DFT results

binary-encounter-Bethe (BEB) theory on Hartree-Fock orbitals with an ωB97M-V threshold predicts that gaseous tBuCHO (name: 2,2-dimethylpropanal) (remark: not checked against measurements) has an electron energy at which the ionization cross section peaks of 81 eV.

binary-encounter-Bethe (BEB) theory on Hartree-Fock orbitals with an ωB97M-V threshold predicts that gaseous GeF2Cl2 (name: dichlorodifluorogermane) (remark: not checked against measurements) has an electron energy at which the ionization cross section peaks of 87 eV.

binary-encounter-Bethe (BEB) theory on Hartree-Fock orbitals with an ωB97M-V threshold gives gaseous GeFCl2 (name: dichlorofluorogermyl radical) (remark: not checked against measurements) an electron energy at which the ionization cross section peaks of 77 eV.

binary-encounter-Bethe (BEB) theory on Hartree-Fock orbitals with an ωB97M-V threshold predicts that gaseous CCl3O (name: trichloromethoxy radical) (remark: not checked against measurements) has an electron energy at which the ionization cross section peaks of 79 eV.

binary-encounter-Bethe (BEB) theory on Hartree-Fock orbitals with an ωB97M-V threshold gives gaseous CH2=C=O (name: ketene) (remark: not checked against measurements) an electron energy at which the ionization cross section peaks of 86 eV.

binary-encounter-Bethe (BEB) theory on Hartree-Fock orbitals with an ωB97M-V threshold predicts that gaseous SiF2 (name: silicon difluoride) (remark: not checked against measurements) has an electron energy at which the ionization cross section peaks of 96 eV.

binary-encounter-Bethe (BEB) theory on Hartree-Fock orbitals with an ωB97M-V threshold gives gaseous CF4 (name: carbon tetrafluoride) (remark: not checked against measurements; its ionization threshold is unsure) an electron energy at which the ionization cross section peaks of 129 eV.

binary-encounter-Bethe (BEB) theory on Hartree-Fock orbitals with an ωB97M-V threshold gives gaseous nHexNH2 (name: hexylamine) (remark: not checked against measurements) an electron energy at which the ionization cross section peaks of 76 eV.

binary-encounter-Bethe (BEB) theory on Hartree-Fock orbitals with an ωB97M-V threshold predicts that gaseous C6F6 (name: hexafluorobenzene) (remark: not checked against measurements) has an electron energy at which the ionization cross section peaks of 110 eV.

binary-encounter-Bethe (BEB) theory on Hartree-Fock orbitals with an ωB97M-V threshold gives gaseous CNMe (name: methyl isocyanide) (remark: not checked against measurements) an electron energy at which the ionization cross section peaks of 80 eV.

binary-encounter-Bethe (BEB) theory on Hartree-Fock orbitals with an ωB97M-V threshold gives gaseous SiH3OO (name: silylperoxyl radical) (remark: not checked against measurements) an electron energy at which the ionization cross section peaks of 85 eV.

binary-encounter-Bethe (BEB) theory on Hartree-Fock orbitals with an ωB97M-V threshold gives gaseous CHCl (name: chloromethylene) (remark: not checked against measurements; a ground state's spin is unsure) an electron energy at which the ionization cross section peaks of 72 eV.